DFT results

HfO2/SiO2 gate stack on Si(001), O atom (bonded to 3 Hf at 2.01 to 2.21 Å; 0.3 Å from the defect's centre; 3.2 Å into the amorphous HfO2 from the SiO2/HfO2 interface nearest the channel's upper face) at an O vacancy (charge +2; 3.5 Å into the amorphous HfO2 from the SiO2/HfO2 interface nearest the channel's upper face) in a stack
functional: HSE
remark: one small model of the interface; atoms move off their sites; the defect has rebonded away from its first site
ground-state intrinsic atomic orbital (IAO) charge on the oxygen atom: -0.76 e